| compound | system | theory | remark | ¹⁷O quadrupolar coupling constant C_Q [MHz] | EFG asymmetry parameter η |
|---|---|---|---|---|---|
| amorphous InGaZnO4 (a-InGaZnO4) | O atom (bonded to 1 In and 2 Ga; 3.43 Å from the defect) at an O vacancy holding one H (charge +1; as H on metal; the missing O was bonded to 1 In and 2 Ga; nearest metals Ga at 1.9 Å, Ga at 2.1 Å, In at 2.3 Å, Zn at 2.8 Å and Zn at 3.1 Å) | r2SCAN | such values missed their lab check; a learned potential made the glass; includes a lasting rearrangement of the glass | 5.41 | 0.24 |